When AgScF4 in P4/mmm is calculated with HSE06, the conduction-band effective mass is 0.63 m₀.
When HfSeS in P-3m1, No. 164 is calculated with rev-vdW-DF2 (remark: doubtful: the gap is so narrow that the bands may be inverted), the conduction-band effective mass is 0.49 m₀.
We ran HSE06+D3 on Ge₂H₄O₂SSe in Pc, No. 7 (under 4 GPa) and found that its conduction-band effective mass is 0.62 m₀.
We ran AM05 on Mg₃SSe₂ in P3m1, No. 156 and found that its conduction-band effective mass is 0.21 m₀.
When CaCsClBr₂ in Cmcm, No. 63 is calculated with r²SCAN, the conduction-band effective mass is 0.70 m₀.
We ran v2-sregTM on AlZn₂PN₄ in I-4, No. 82 and found that its conduction-band effective mass is 0.34 m₀.
When Sn4TeS7 in P3m1 (-1.5% biaxial strain in the (0001) plane) is calculated with r2SCAN+rVV10, the conduction-band effective mass is 0.43 m₀.
We ran r²SCAN on Nb₂CaS₆ in C2/m, No. 12 and found that its conduction-band effective mass is 1.11 m₀.
We ran r²SCAN on LaCr2AlO6 in R3 (remark: not the ground state; doubtful) and found that its conduction-band effective mass is 1.57 m₀.
We ran LDA on SnAl₂ZnN₄ in I-42m, No. 121 and found that its conduction-band effective mass is 0.22 m₀.
We ran rVV10 on C2H9N5S7 in P-1 (remark: doubtful) and found that its conduction-band effective mass is 3.39 m₀.
We ran vdW-DF-cx on delafossite InCuO₂ and found that its conduction-band effective mass is 0.49 m₀.
We ran r²SCAN on Pb4SeSTe2 in I-4 and found that its conduction-band effective mass is 0.46 m₀.
When BiAgNa₂S₄ in I-4, No. 82 is calculated with r²SCAN, the conduction-band effective mass is 0.34 m₀.
We ran HSE03 on SnTeSe₄ in C2/m, No. 12 and found that its conduction-band effective mass is 0.30 m₀.
We ran PBEsol+D3 on BNH5Br in Cmc21 and found that its conduction-band effective mass is 0.98 m₀.
We ran r²SCAN on LaInHgS3 in Cmcm (+1% uniaxial strain along [100]) and found that its conduction-band effective mass is 0.57 m₀.
We ran HSE06+D3 on ZrS₃ in Cmcm, No. 63 (+0.5% strain applied along the [001] axis) and found that its conduction-band effective mass is 0.71 m₀.
We ran r2SCAN+D3(BJ)-ATM on Cd2Zn3Te2O3 in P1 and found that its conduction-band effective mass is 0.10 m₀.
We ran rev-vdW-DF2 on MgCa2ZnO4 in Pmm2 and found that its conduction-band effective mass is 0.30 m₀.
When AgRb₅O₂S in P4/mmm, No. 123 is calculated with r²SCAN, the conduction-band effective mass is 0.62 m₀.
We ran vdW-DF3-opt2 on K5H4Br in R-3m (remark: doubtful) and found that its conduction-band effective mass is 0.60 m₀.
We ran PBEsol+D3(BJ) on C₁₈H₂₄N₂O₄ in P-1, No. 2 (under 1 GPa) (remark: doubtful) and found that its conduction-band effective mass is 1.29 m₀.
When TaAu₃S₃Te in R3m, No. 160 is calculated with PBEsol, the conduction-band effective mass is 0.23 m₀.